Calculated properties

formula, space group, theory, elastic constant C44 [GPa], Poisson's ratio (Hill average)
HfSSe, #156, MACE-MPA-0+D3(BJ) (machine-learned potential), 10.00, 0.217